First-principles data

At the DFT (PBEsol) level, Si₃CGe₂ (P3m1) (biaxial ε∥ = -4.5%, (0001) plane) shows an atomic volume of 16.4 Å3/atom.